DFT results

orthorhombic Li<sub>3</sub>GaSiO<sub>5</sub> (space group Pna2<sub>1</sub>, no. 33)
functional: a switching path (energies and Berry phases in r²SCAN)
intrinsic coercive field: 40.3 MV/cm

SbOBr (space group P4/nmm)
functional: r²SCAN
CBM effective mass: 0.37 mₑ

hexagonal delafossite YCuO<sub>2</sub>
functional: Boltzmann equation in PBEsol
average κ<sub>L</sub> (PBEsol, 300 K): 17.55 W/(m K)

orthorhombic Y<sub>2</sub>Se<sub>2</sub>S (space group Immm, no. 71)
functional: HSE
calculated E<sub>g</sub>^dir: 2.33 eV